## HfH(NH₂)F/HfN(100) with mixed Hf/N termination
optB88-vdW//rev-vdW-DF2 results
remark: the same calculation in rev-vdW-DF2 missed its lab check
energy of formation from Hf(s), HF(g), NH₃(g) and H₂(g): -4.29 eV

## (2×1)-reconstructed Si(100) surface with one Si–OH and one Si–H per dimer, all Si–OH on the same side of the row, O atom (in O2S; bonded to S, and to Si of the surface; one of 2 alike) of reacted SO2 (inserted into a surface Si-Si bond), θ = 0.85 nm⁻²
r2SCAN on r2SCAN+rVV10 geometries results
remark: the surface is metastable, as it has a lower form; other products may be lower
Bader charge on O in the ground state: -1.38 e
QTAIM charge of O in the presence of the core hole, including the hole's charge: -0.82 e
gain in QTAIM electron population of the adsorbate due to the core hole (exaggerates the charge transfer): 0.30

## amorphous oxide of In and Ga in the atomic ratio 1:5, O atom (neighbours Ga at 1.78 Å (which has 5 O), Ga at 1.78 Å (4 O); 3.88 Å from the defect) at an O vacancy (charge 0; the missing O was bonded to 2 In and 2 Ga; nearest metals Ga at 1.0 Å, Ga at 2.2 Å, In at 2.2 Å, In at 2.8 Å and Ga at 3.2 Å), broadened by 1 eV, energy scale aligned to the experimental peak of ZnO
LAK with a full core hole on r2SCAN geometries results
remark: such values missed their lab check; a learned potential made the glass
O K-edge XANES onset energy at σ = 0.25 Mb: 531.67 eV
spectral centroid Ec of the oxygen K-edge absorption in the range 528 to 548 eV: 538.45 eV
oxygen K-edge absorption peak energy (1st of 3 peaks): 533.4 eV
O K-edge absorption peak energy (2nd of 3 peaks): 537.7 eV
position of the 3rd of 3 oxygen K-edge X-ray absorption peaks: 543.1 eV

## monoclinic HfO2(001) between Ti3AlC(001) electrodes, O atom (bonded to 1 Al at 1.90 Å and 2 Hf at 2.00 to 2.12 Å; 2.7 Å from the defect's centre; 1.9 Å into the monoclinic HfO2(001) from the electrode's outer plane) at a Ti vacancy (in the electrode's outer plane) in a stack
r2SCAN ΔSCF results
remark: atoms' shifts narrowly missed their lab check; one small model of the interface; atoms move off their sites; the stack's own moments are left out; the oxide's binding energies are probably too high
O 1s XPS peak position in binding energy (EF = 0, calibrated to one measured peak): 531.30 eV

## amorphous oxide of In and Zn in the atomic ratio 1:2, O atom (bonded to 1 In and 3 Zn; 3.49 Å from the defect) at interstitial H (charge +1; as a hydroxyl; nearest metals Zn at 2.3 Å, Zn at 2.5 Å, Zn at 2.5 Å, In at 2.6 Å and Zn at 2.7 Å)
HSE06 on r2SCAN geometries results
remark: such values missed their lab check; a learned potential made the glass
¹⁷O QCC (C_Q): -2.32 MHz

## amorphous Ga-Zn oxide (Ga:Zn = 2:1), Zn atom (bonded to 4 O; to 6 O without the defect; 2.45 Å from the defect) at an O vacancy holding one H (charge +1; as H on metal; the missing O was bonded to 2 Ga and 2 Zn; nearest metals Ga at 1.7 Å, Ga at 2.2 Å, Zn at 2.5 Å, Zn at 2.5 Å and Zn at 2.9 Å)
r2SCAN results
remark: not checked against measurements; a learned potential made the glass; without the cell's charged background, about 0.2 eV higher per unit of positive charge; with the core hole its sign may differ
Zn 1s binding energy shift in the initial-state approximation, relative to the Zn mean in the pristine film: 0.00 eV
Zn 1s binding energy shift without final-state effects, relative to the same atom in the absence of the defect: 0.40 eV

## m-hafnia, (Ca_Hf–Ta_Hf) defect complex, charge -2, spin 1/2, about C1 symmetry, nucleus: Ta with 7 O at 1.96 to 2.26 Å, part of the defect and with the most spin
PBEsol on HSE06 geometries results
remark: transition-metal guests' couplings missed their lab check; much of the isotropic part may be the PAW potential's error; the PAW potential made test molecules' isotropic parts too large; the orbital term is left out, and may be large; the isotropic part lacks core polarization
isotropic hyperfine interaction parameter for tantalum-181: -257 MHz

## amorphous multicomponent oxide with In, Ga and Zn cations in a mole ratio of 3:2:1, Zn atom (bonded to 5 O; 3.73 Å from the defect) at an O vacancy (charge 0; the missing O was bonded to 2 In, 1 Ga and 1 Zn; nearest metals Ga at 1.5 Å, In at 2.1 Å, In at 2.6 Å, Zn at 2.9 Å and Zn at 3.0 Å)
LAK on r2SCAN geometries results
remark: such values missed their lab check; a learned potential made the glass
electric quadrupole interaction constant C_Q(⁶⁷Zn): 10.9 MHz

## clean Si(001)-(2×1) surface with As as the topmost atomic layer, reaction Te (adatom) + As (top layer) → Te (top layer) + As (adatom) (incorporation of an adatom), 2.36 nm² supercell
HSE06-D3(BJ)//r2SCAN+rVV10 results
remark: not checked against measurements
energy change on incorporation (negative if favorable): 0.90 eV

## hydroxylated rutile SnO2(110), with 4.7 terminal OH and 4.7 bridging OH per nm², ordered monolayer of the silanetriol C4H12O3Si (O-H* + R-Si(OH)3 → O-Si(OH)2R* + H2O, R = butyl)
r2SCAN+rVV10 on rev-vdW-DF2 geometries results
remark: this kind of calculation missed its lab check; sensitive to the slab's thickness; the silanes aren't cross-linked; at one density or more, includes a rearrangement of the surface
molecular surface concentration (3.11 or 4.66, whichever has the lower energy per molecule): 3.11 molecules/nm²

## defect complex of an oxygen vacancy and an added sulfur atom near the a-SiO₂/a-InGaZnO₄ heterointerface, in the amorphous SiO₂, 0.3 Å away from interface 1
HISS results
remark: one site in one model; a metastable level in HSE06; the same calculation in HSE06 missed its lab check
(+1/0) charge transition level above the a-InGaZnO₄ VBM: 1.28 eV

## amorphous oxide of In and Ga in the atomic ratio 2:1, O atom (bonded to 2 In and 1 Ga; 3.45 Å from the defect) at two interstitial H from a split H2 (charge 0; as one H on metal and a hydroxyl; the metals nearest to either H are In at 1.7 Å, Ga at 2.5 Å, In at 2.7 Å, In at 2.8 Å and In at 3.0 Å)
r2SCAN results
remark: such values missed their lab check; a learned potential made the glass
¹⁷O QCC (C_Q): 4.89 MHz
ηQ: 0.65

## α-cristobalite SiO₂(101) slab bearing 4.9 single silanols (≡Si-OH) per square nanometer of surface, band of the O-C stretch of CH3 bonded to O (mixed with the Hf-O stretch of O bonded to C and Hf; the highest in wavenumber of 3 such; one mode per cell) at the reacting site before the step O-Hf(OMe)3* + H2S → O-Hf(OMe)2(SH)* + MeOH (earlier: Hf(OMe)4 monomer binds at O-H and loses OMe as MeOH), 1.6 nm² surface cell
r2SCAN+rVV10 results
average interatomic distance in the bonds that stretch: 1.398 Å
bond-projected interatomic force constant in Cartesian coordinates: 23.3 eV/Å²
band composition (share of the assigned motion): 76 %

## splitting of adsorbed Rh(acac)(CO)₂ into Rh(CH₃C(O)CHC(CH₂)O)(CO)₂* and H* on Rh(211) with a preadsorbed NH density of 7.9 per nm², 1.78 nm² cell, acac: acetylacetonate
rev-vdW-DF2 results
remark: this method missed its lab check on clean surfaces' barriers; it binds differently on the clean surface
change in transition-state energy from the clean surface, with both energies relative to the gas: 3.22 eV

## fluorinated monoclinic ZrO2(-111), with 18.0 F per nm², etch step *ZrF4 + HCl(g) → *ZrF4-Cl + H (on 1 O), where Cl is shared with Zr (HCl splitting its H-Cl bond), at a site with one Zr that starts bonded to O at 1.97, O at 1.99, O at 2.24, F at 2.02, F at 2.07, F at 2.16 and F at 2.36 Å, 1.33 nm² cell
RPBE//r2SCAN+rVV10 results
remark: not checked against measurements; the product is barely a minimum; the surface is metastable, as it has a lower form
energy of reaction (infinitely separated reactants to product): 2.26 eV

## complex formed between Zn(CH₃)₂ and NH₂ prior to the gas-phase abstraction yielding Zn(CH₂)(CH₃) and NH₃, spin-1/2 state
ωB97M-V//ωB97X-D3(BJ) results
remark: not checked against measurements
enthalpy change from the free reactants at 298 K: -55.0 kJ mol⁻¹

## bare Al(111), ordered monolayer of the carboxylic acid C11H5F17O2 (R-COOH → RCOO* + ½ H2, R = 1H,1H,2H,2H-perfluorodecyl), 3.63 molecules per nm², 1 per cell
optB88-vdW on rev-vdW-DF2 geometries results
remark: this kind of calculation missed its lab check; such changes were mostly too negative; noisy by about 0.05 eV; a thicker slab binds a little more weakly
work function shift ΔΦ on coating: 0.49 eV

## bare MgO(100) surface, ordered monolayer of the carboxylic acid C7H6O2 (R-COOH → RCOO* + H*, R = phenyl, H* on a surface anion), areal density 4.55 nm⁻², 2-molecule supercell
r2SCAN+rVV10 on rev-vdW-DF2 geometries results
remark: not checked against measurements
energy of reaction per attached molecule starting from the unfunctionalised substrate and the gas (negative if downhill): -1.99 eV

## beta-Ga2O3 in C2/m, Zn on Ga's site next to Zn on Ga's site, charge -1, spin 1/2, on the Ga site with 4 O at a mean 1.84 Å and the Ga site with 4 O at a mean 1.84 Å, about Cs symmetry, nucleus: Ga with 4 O at 1.83 to 1.87 Å, 3.55 Å from the atom with the most spin, mean of 2 alike
DD-PBE0 on HSE06 geometries results
remark: the isotropic part lacks core polarization
gallium-69 contact hyperfine constant: -3.14 MHz
b(⁶⁹Ga) (axial hf term, A∥ = a + 2b): 0.45 MHz

## otherwise clean Si0.25Ge0.75(001)-2×1, band of the bend of SiH bonded to two Ge and Si (the lower in wavenumber of 2 such; one mode per cell) at the reacting site before the step Cl* + H* → HCl(g) (at neighbouring atoms of two dimers in one row (Si-Cl and Si-H)), 2.5 nm² surface cell
PBEsol results
harmonic vibrational frequency: 534 cm-1

## Cl⁻ production by DEA to gas-phase SnCl₄(OH₂) with SnCl₃(OH₂) as the neutral fragment
CCSD(T)//ωB97X-D3(BJ) results
remark: not checked against measurements
thermochemical threshold Eth(0 K): -0.02 eV

## tungsten in Pm-3n, cubic, A15 crystal, shear plane (011), shear direction [100], cell otherwise free to relax
r2SCAN results
remark: this method missed its lab check
theoretical strength in shear τth (first local maximum of the Cauchy stress): 21.6 GPa
normalized ideal shear strength τ_max/G: 0.199

## amorphous Ga-Zn oxide (Ga:Zn = 1:1), Ga atom (with a share of the trapped electrons; neighbours O at 1.89, 1.90 and 1.97 Å; nearest metal Zn at 2.56 Å; 1.52 Å from the defect) at an O vacancy (charge 0; the missing O was bonded to 1 Ga and 2 Zn; nearest metals Ga at 1.5 Å, Zn at 1.8 Å, Zn at 2.1 Å, Ga at 2.8 Å and Ga at 3.3 Å)
r2SCAN results
remark: such values missed their lab check; a learned potential made the glass
quadrupole interaction constant C_Q of the ⁷¹Ga nucleus: 37.6 MHz
ηQ: 0.38

## amorphous In-Ga oxide (In:Ga = 1:2), Ga atom (bonded to 6 O at 1.96 to 2.33 Å), defect-free, quenched sample 4
HSE06 on r2SCAN geometries results
remark: such values missed their lab check; a learned potential made the glass
quadrupole interaction constant C_Q of the ⁷¹Ga nucleus: 12.2 MHz